Formula & Space group & System & Functional & Remark & Result & experiment \\
\hline
TaVO5 & Pm, #6 & - & LDA & doubtful & density 6.212 g/cm³; mean distance to the nearest neighbour 1.814 Å; β of the conventional cell 100.4 ° & - \\
BiAlO3 & P4mm & - & PBEsol & - & density 8.077 g/cm³; mean distance to the nearest neighbour 1.933 Å; lattice constant a 3.631 Å; lattice constant c 4.429 Å; mean distance from the Al site to its 6 nearest neighbours 1.991 Å & BiAlO3 (perovskite, R3c): density 8.201 g/cm³ (from unit-cell volume) \\
D022 TaGa3 & - & - & PBEsol & - & density 10.52 g/cm³; mean distance to the nearest neighbour 2.671 Å; lattice constant a 3.777 Å; lattice constant c 8.636 Å; mean distance from the Ga site to its 12 nearest neighbours 2.802 Å & a = 3.796, c = 8.704 Å (D022) \\
ScPSe2Te2 & P-6m2 & - & PBE+D3(BJ) & - & density 5.742 g/cm³; mean distance to the nearest neighbour 2.733 Å; lattice constant a 3.683 Å; lattice constant c 12.04 Å; mean distance from the P site to its 6 nearest neighbours 2.807 Å & - \\
Hg2CdSeTe2 & I-4m2, #119 & - & PBE & - & density 6.764 g/cm³; mean distance to the nearest neighbour 2.804 Å; lattice constant a 4.626 Å; lattice constant c 19.45 Å; mean distance from the Cd site to its 4 nearest neighbours 2.859 Å & - \\
AuAlSSe & R3m & - & PBE+D3(BJ) & - & density 5.983 g/cm³; mean distance to the nearest neighbour 2.337 Å; lattice constant a 4.104 Å; lattice constant c 19.12 Å & - \\
HfZrS2Se2 & P1, #1 & P1 chemical order, 50% hetero-pairs & r2SCAN & - & density 4.221 g/cm³; mean distance to the nearest neighbour 2.431 Å; lattice constant a 6.864 Å; lattice constant b 6.875 Å; lattice constant c 8.450 Å & - \\
Ca2SrIrO6 & Fm-3m & - & PBEsol & - & density 5.179 g/cm³; mean distance to the nearest neighbour 2.152 Å; lattice constant a 8.363 Å; mean distance from the Ca site to its 12 nearest neighbours 2.963 Å & - \\